Calculated properties

Task: estimate the B3LYP-D4/C-PCM with no outer waters result for aqueous [Ag(S2O3)(H2O)]⁻ (linear, singlet, ligand bound by 1 S; ligand, in any protonation state: thiosulfate).
Answer: bond distance R(Ag–S) to the ligand 2.357 Å and Ag–O(water) bond distance 2.211 Å